V2Pt3 [Cmcm] | HSE03 | density of states within about 0.2 eV of the Fermi level 0.775 states/eV per atom
Zr6Al2PN [C2/m] | DFT (PBEsol) | density of states within about 0.2 eV of the Fermi level 0.597 states/eV per atom
Sr₂Pt₃AuGa₄ [P4̄m2], +2% biaxial strain in the (001) plane, other dimensions held | optB86b-vdW | density of states within about 0.2 eV of the Fermi level 0.494 states/eV per atom
TiNb2TaC4 [P2/m], +3.6% shear strain between [100] and [010] | r2SCAN meta-GGA | density of states within about 0.2 eV of the Fermi level 0.326 states/eV per atom | energy relative to the unstrained cell 9.405 meV/atom | shear stress 7.756 GPa